At the RPBE level, Cu (fcc) sigma-3 (112)[1-10] symmetric tilt grain boundary containing Co (one solute atom per 0.63 nm²) (remark: the same calculation in r2SCAN missed its lab check) shows a segregation energy from a substitutional site in bulk Cu (negative if bound) (most stable site) of 0.04 eV.